Calculated properties

formula & method & remark & defect segregation energy with respect to bulk NiAl (negative = bound) [eV] \\
\hline
diffusion of the pair of substitutional Cl and a vacancy on Ni sites along the Σ3 (111)[1-10] symmetric tilt grain boundary in CsCl-type NiAl & RPBE & not checked against measurements & -2.12 \\